We ran PET-OMat-S (machine-learned potential) on IrTiO₃ [R-3m] and found that its incompressibility is 193 GPa.